DFT results

Task: estimate the r²SCAN+rVV10 result for a C atom (in C2H6Al; bonded to 3 H and Al; one of 2 alike) of the adsorbed product of the step AlMe3 → AlMe2* + Me* on pristine Co(0001) (surface concentration Γ = 1.19 nm⁻²) (remark: the product may have lower forms).
Answer: shortest bond length C-H 1.09 Å, longest bond length C-H 1.10 Å, bond length C-Al 1.97 Å and height above the adsorbate-free surface's top heavy atom 3.4 Å

Q: What does r²SCAN+rVV10 give for a C atom (in C8H23OSb2Si2; bonded to 2 H, O and C) of the adsorbed product of the step O-Sb(OEt)2* + Sb(SiMe3)3 → O-Sb(OEt)(Sb(SiMe3)2)* + SiMe3(OEt) (earlier: Sb(OEt)3 binds at O-H and loses OEt as EtOH) on α-cristobalite SiO2(101) with 4.9 Q³ silanols/nm² (surface concentration Γ = 0.61 nm⁻²) (remark: the product may have lower forms)?
A: The shortest bond length C-H is 1.09 Å, the longest bond length C-H is 1.10 Å, the bond length C-O is 1.44 Å, the bond length C-C is 1.51 Å and the height above the adsorbate-free surface's top heavy atom is 2.1 Å.

Task: estimate the r²SCAN+rVV10 result for a C atom (in C3H8HfN; bonded to 3 H and C) of the adsorbed product of the step O-H* + (O)2Hf(NEtMe)2* → (O)3Hf(NEtMe)* + HNEtMe (earlier: Hf(NEtMe)4 binds at O-H and loses NEtMe as HNEtMe, then the grafted group loses NEtMe as HNEtMe to another O-H) on hydroxylated m-HfO2(001) at a bridging OH coverage of 7.6 nm⁻² (surface concentration Γ = 0.95 nm⁻²) (remark: the product may have lower forms).
Answer: shortest bond length C-H 1.09 Å, longest bond length C-H 1.10 Å, bond length C-C 1.52 Å and height above the adsorbate-free surface's top heavy atom 2.6 Å

Q: What does r²SCAN+rVV10 give for a C atom (bonded to 3 H and N) of intact adsorbed HNEtMe on (2×2) phase of fcc-site O on Ir(111) at 1/4 ML coverage (surface concentration Γ = 0.98 nm⁻²)?
A: The shortest bond length C-H is 1.08 Å, the longest bond length C-H is 1.09 Å, the bond length C-N is 1.48 Å and the height above the adsorbate-free surface's top heavy atom is 1.8 Å.

Task: estimate the r²SCAN+rVV10 result for a C atom (in C2H5Zn; bonded to 3 H and C) of the adsorbed product of the step O-H* + ZnEt2 → O-ZnEt* + C2H6 on hydroxylated monoclinic (-111) ZrO2 with surface densities of 2.3 × 10¹⁴ cm⁻² terminal OH, 2.3 × 10¹⁴ cm⁻² bridging OH and 2.3 × 10¹⁴ cm⁻² H2O (surface concentration Γ = 0.75 nm⁻²) (remark: the product may have lower forms).
Answer: shortest bond length C-H 1.09 Å, longest bond length C-H 1.10 Å, bond length C-C 1.53 Å and height above the adsorbate-free surface's top heavy atom 1.3 Å

Task: estimate the r²SCAN+rVV10 result for a C atom (bonded to 3 H and C) of intact adsorbed BuSH on bare Pnma-NiSi(010) (shortest cell edge along b) (surface concentration Γ = 0.89 nm⁻²) (remark: the thin slab distorts; the surface is metastable, as it has a lower form; at best metastable, as a reacted form is lower).
Answer: shortest bond length C-H 1.09 Å, longest bond length C-H 1.10 Å, bond length C-C 1.52 Å and height above the adsorbate-free surface's top heavy atom 3.5 Å

Q: What does r²SCAN+rVV10 give for a C atom (in C2H6N; bonded to 3 H and N; one of 2 alike) of reacted Zr(NMe2)4 (split into C6H18FN3Zr (with F from the slab, with no bond to the surface) and C2H6N (on Si)) on β-Si3N4(0001) with 6.0 F and 6.0 NH per nm² (coverage 0.67 per nm²) (remark: other products may be lower)?
A: The shortest bond length C-H is 1.09 Å, the longest bond length C-H is 1.10 Å, the bond length C-N is 1.45 Å and the height above the adsorbate-free surface's top heavy atom is 0.9 Å.

Task: estimate the r²SCAN+rVV10 result for a C atom (in C10H24N3W; bonded to 3 H and N; one of 2 alike) of the adsorbed product of the step O-H* + W(NtBu)2(NMe2)2 → O-W(NtBu)2(NMe2)* + HNMe2 on hydroxylated α-Al2O3(0001) surface with 15.3 bridging OH groups per nm² (surface concentration Γ = 0.73 nm⁻²) (remark: the product may have lower forms).
Answer: shortest bond length C-H 1.09 Å, longest bond length C-H 1.11 Å, bond length C-N 1.44 Å and height above the adsorbate-free surface's top heavy atom 3.0 Å

Q: What does r²SCAN+rVV10 give for a C atom (bonded to 2 H, O and C; one of 4 alike) of intact adsorbed Si(OEt)4 on clean TiN(100) (surface concentration Γ = 0.86 nm⁻²)?
A: The shortest bond length C-H is 1.09 Å, the longest bond length C-H is 1.10 Å, the bond length C-O is 1.42 Å, the bond length C-C is 1.52 Å and the height above the adsorbate-free surface's top heavy atom is 2.9 Å.

Task: estimate the r²SCAN+rVV10 result for a C atom (in C7H12HfNO; bonded to 3 H and N; one of 2 alike) of the adsorbed product of the step O-Hf(C5H5)(NMe2)2* + H2O → O-Hf(C5H5)(NMe2)(OH)* + HNMe2 (earlier: HfCp(NMe2)3 binds at O-H and loses NMe2 as HNMe2) on amorphous Ta2O5 with 4.7 OH per nm² (coverage 0.79 per nm²) (remark: one small patch, and a learned potential made the glass; the surface is metastable, as it has a lower form; the product may have lower forms).
Answer: shortest bond length C-H 1.09 Å, longest bond length C-H 1.10 Å, bond length C-N 1.46 Å and height above the adsorbate-free surface's top heavy atom 1.3 Å

Q: What does r²SCAN+rVV10 give for a C atom (in a molecule with no bond to the surface; bonded to 3 H and N; one of 6 alike) of intact adsorbed HfCp(NMe2)3 on Si(100)-(2×1):H,OH with one of each on every dimer and all OH along the same edge of the row (surface concentration Γ = 0.85 nm⁻²) (remark: the surface is metastable, as it has a lower form)?
A: The shortest bond length C-H is 1.09 Å, the longest bond length C-H is 1.10 Å, the bond length C-N is 1.46 Å and the height above the adsorbate-free surface's top heavy atom is 2.6 Å.

Task: estimate the r²SCAN+rVV10 result for a C atom (in CH3; bonded to 3 H, and to 3 Ta of the surface) of reacted AlMe3 (split into C2H5Al (on Ta), H (on Ta) and CH3 (on Ta)) on bare Ta(110) (coverage 0.81 per nm²) (remark: other products may be lower).
Answer: shortest bond length C-H 1.11 Å, longest bond length C-H 1.12 Å, shortest bond length C-Ta (to the surface) 2.37 Å, longest bond length C-Ta (to the surface) 2.48 Å and height above the adsorbate-free surface's top heavy atom 1.8 Å